HSE gives Mn2F5 (P-1, triclinic) a calculated minimum direct energy gap of 2.95 eV, a mass density of 3.58 g/cm3 and a ΔE vs. competing phases of -6 meV per atom. Experiment gives Mn2F5 (phase not stated) a density of 3.86 g/cm³ (powder, directly measured, not X-ray).
r2SCAN0 gives B1 lithium chloride a calculated minimum direct energy gap of 9.11 eV, a mass density of 2.13 g/cm3 and a ΔE vs. competing phases of -2072 meV per atom. As measured, it has a band gap of 9.4 eV (rock salt, mostly low-temperature values) and a density of 2.1 g/cm³ (given as relative density).
r2SCAN+rVV10 predicts that AuSbS2 (P2_1/m, monoclinic) has a calculated minimum direct energy gap of 1.85 eV.
r²SCAN gives CrSe (P42/mmc) a calculated minimum direct energy gap of 0.98 eV.
HSE predicts that PdSiS3 (Cmmm, orthorhombic) has a calculated minimum direct energy gap of 2.41 eV.
r²SCAN predicts that PrZn3WN5 (P21) (remark: 4f levels left out) has a calculated minimum direct energy gap of 2.52 eV.
r2SCAN+U predicts that NiScO2 (R-3m, rhombohedral) has a calculated minimum direct energy gap of 1.86 eV.
r2SCAN0 predicts that beryllium difluoride (C2/c, monoclinic) has a calculated minimum direct energy gap of 11.79 eV, a mass density of 2.08 g/cm3 and a ΔE vs. competing phases of 7 meV per atom. When BeF2 (amorphous) is measured, the density is 1.986 g/cm³ (298 K).
HSE gives defect chalcopyrite HgAl2Se4 (I-4) a calculated minimum direct energy gap of 2.41 eV and a calculated electronic band gap Eg with SOC included of 2.28 eV.
r2SCAN+rVV10 gives CrThO5 (Pbcn, orthorhombic) (nonmagnetic calculation) a calculated minimum direct energy gap of 2.46 eV.
r2SCANh predicts that MnInF3 (P2_13, cubic) has a calculated minimum direct energy gap of 3.91 eV, a mass density of 4.71 g/cm3 and a ΔE vs. competing phases of 99 meV per atom.
HSE gives FeGa2Ru3O12 (Cmm2, orthorhombic) a calculated minimum direct energy gap of 0.88 eV, a mass density of 6.36 g/cm3 and a ΔE vs. competing phases of 106 meV per atom.
HSE predicts that PtMoO5 (P2_1/c, monoclinic) has a calculated minimum direct energy gap of 2.33 eV.
HSE gives Rb3CaY3Te7 (R3m, rhombohedral) a calculated minimum direct energy gap of 1.68 eV and a calculated electronic band gap Eg with SOC included of 0.88 eV.
HSE predicts that magnesium dimolybdate (P2_1/c, monoclinic) has a calculated minimum direct energy gap of 5.11 eV.
HSE gives Cu2FeGaS4 (P222_1, orthorhombic) a calculated minimum direct energy gap of 1.67 eV and a calculated electronic band gap Eg with SOC included of 1.63 eV.